Compound; Symmetry; Functional; Density of states within about 0.4 eV of the Fermi level [states/eV per atom]
MgPd9Cu2; P4/mmm; optPBE-vdW; 0.893